Calculated properties

When the reaction OH(surface) + HCl(g) → Cl(surface) + H2O(g) on hydroxylated monoclinic ZrO2(001), with 7.5 bridging OH per nm², after replacing 7.5 OH per nm² by Cl (1.07 nm² cell) is calculated with RPBE//r2SCAN+rVV10 (remark: not checked against measurements), the mean energy of reaction for building up this coverage from zero is 0.22 eV and the mean reaction energy between 5.6 nm⁻² and this coverage is 0.54 eV.